With HSE06, we obtain for the (0 0 1) facet of In2ZnTe4 [I-4, no. 82] (outermost layer half a layer of In, subsurface 2 Te, from the bulk band edges) an ionisation energy of 5.24 eV.

With r2SCAN, we obtain for the (2 1 -1) facet of ScY7O12 [C2/c, no. 15] (outermost layer 3 O, subsurface 2 O, from the bulk band edges) an ionisation energy of 6.18 eV.

With HSE06, we obtain for the (01-12) facet of Ru3TiBa4O12 [R-3m, no. 166] (outermost layer BaO, subsurface BaO, from the bulk band edges) an ionisation energy of 2.87 eV.

With HSE06, we obtain for the (1 1 0) facet of NbCsB2O6 [Pmn21, no. 31] (outermost layer B, subsurface 2 O, from the bulk band edges) an ionisation energy of 7.16 eV.

With HSE06, we obtain for the (0 0 1) facet of C12H10Cl3N2Sb [P-1, no. 2] (outermost layer Cl, subsurface H2Cl, from the bulk band edges) an ionisation energy of 6.59 eV.

With r2SCAN, we obtain for the (11-20) surface of Ba3LaIrO6 [R-3c] (ending in 2 Ba over 2 O, from the bulk band edges) an ionisation energy of 2.08 eV.

With r²SCAN+U, we obtain for the (0 0 1) facet of NbCrCa2O6 [P21/c, no. 14] (outermost layer 2 O, subsurface CrNb, from the bulk band edges) an ionisation energy of 5.44 eV.

With HSE06, we obtain for the (1 1 4) facet of Cu2Ba3O5 [Immm, no. 71] (outermost layer Cu, subsurface BaO, from the bulk band edges) an ionisation energy of 4.81 eV.

With r2SCAN, we obtain for the (103) surface of Sr2Ag2NiO2Se2 [I4/mmm] (ending in NiO over SrAg, from the bulk band edges) an ionisation energy of 4.47 eV.

Calculations on the (1 1 1) facet of HgCu2SiTe2Se2 [Fmm2, no. 42] (outermost layer half a layer of Hg, subsurface Se, from the bulk band edges) with HSE06 yield an ionisation energy of 5.31 eV.

With HSE06, we obtain for the (2 0 1) facet of TcP3 [Pnma, no. 62] (outermost layer P, subsurface P, P and P, from the bulk band edges) an ionisation energy of 5.70 eV.

Calculations on the (110) surface of Zn2Sn2AsP3 [C2] (ending in half a plane of Zn over As, from the bulk band edges) with HSE06 yield an ionisation energy of 5.06 eV.

Calculations on the (1 0 1) facet of ZrBaN2 [P4/nmm, no. 129] (outermost layer Ba, subsurface N, from the bulk band edges) with HSE06 yield an ionisation energy of 2.99 eV.

With r²SCAN+U, we obtain for the (001) surface of Sr3CoRuO6 [C2/c] (ending in Sr over O, from the bulk band edges) an ionisation energy of 2.78 eV.

With HSE06, we obtain for the (0 0 1) facet of ZnBaS2 [Pnma, no. 62] (outermost layer S, subsurface Ba, from the bulk band edges) an ionisation energy of 5.88 eV.

Calculations on the (0001) facet of BiSb3Te6 [R3m, no. 160] (outermost layer Te, subsurface Sb, Te, Sb, Te, Te and Bi, from the bulk band edges) with HSE06 yield an ionisation energy of 4.91 eV.

With HSE06, we obtain for the (11-20) facet of AgLa3GeS7 [P63, no. 173] (outermost layer half a layer of Ag2Ge2S2, subsurface S, from the bulk band edges) an ionisation energy of 6.13 eV.

Calculations on the (0 1 1) facet of SnGa2Se4 [Cccm, no. 66] (outermost layer 2 Se, subsurface Ga, from the bulk band edges) with HSE06 yield an ionisation energy of 6.13 eV.

With r²SCAN+rVV10, we obtain for the (101) surface of InAlSb2 [I-42d] (ending in half a plane of Sb over In, from the bulk band edges) an ionisation energy of 4.74 eV.

With HSE06, we obtain for the (10-11) facet of Fe4BaO7 [P63/m, no. 176] (outermost layer half a layer of O, subsurface Ba (out of BaO2), 2 O (out of BaO2), Fe, Fe, O, half a layer of O and Fe, from the bulk band edges) an ionisation energy of 6.47 eV.

Calculations on the (1 1 0) facet of Zn4P6ON12 [I-43m, no. 217] (outermost layer half a layer of P, subsurface 2 N, Zn and P2N3, from the bulk band edges) with r2SCAN yield an ionisation energy of 7.21 eV.

Calculations on the (0 0 1) facet of PtS [P42/m, no. 84] (outermost layer half a layer of Pt, subsurface 2 S, from the bulk band edges) with HSE06 yield an ionisation energy of 6.32 eV.

With r²SCAN+rVV10, we obtain for the (10-13) facet of AlSiSe3 [P-31m, no. 162] (outermost layer Se, subsurface Se, half a layer of Si, Se, Al, Se and Se, from the bulk band edges) an ionisation energy of 6.09 eV.

With r²SCAN+U, we obtain for the (11-20) facet of SnIn2MnO6 [R3, no. 146] (outermost layer O, subsurface 2 O, from the bulk band edges) an ionisation energy of 5.95 eV.

Calculations on the (1 0 0) facet of PtY2BaO5 [P4/mbm, no. 127] (outermost layer Y, subsurface 2 O, from the bulk band edges) with r2SCAN yield an ionisation energy of 3.72 eV.

With r²SCAN+U, we obtain for the (010) surface of CaCrO3 [Pnma] (ending in CaO over O, from the bulk band edges) an ionisation energy of 3.53 eV.

Calculations on the (1 1 0) facet of CuB2F8 [C2/m, no. 12] (outermost layer F, subsurface F and B, from the bulk band edges) with r²SCAN+rVV10 yield an ionisation energy of 8.88 eV.

Calculations on the (1 0 -1) facet of Cu2O5S [C2/m, no. 12] (outermost layer O, subsurface O and Cu, from the bulk band edges) with HSE06 yield an ionisation energy of 8.46 eV.

Calculations on the (2 1 0) facet of CoVSi [Pnma, no. 62] (outermost layer Si, subsurface V, from the bulk band edges) with r2SCAN yield an ionisation energy of 4.87 eV.

With HSE06, we obtain for the (1 1 0) facet of HgAg2GeTe3S [Cm, no. 8] (outermost layer half a layer of Te, subsurface Hg, from the bulk band edges) an ionisation energy of 5.36 eV.

Calculations on the (0 0 1) facet of weberite-type TaLa3O7 (outermost layer 2 O, subsurface LaTa, from the bulk band edges) with r2SCAN yield an ionisation energy of 6.09 eV.

Calculations on the (001) surface of Zn2GeSiP4 [I-4] (ending in half a plane of ZnGe over 2 P, from the bulk band edges) with HSE06 yield an ionisation energy of 4.88 eV.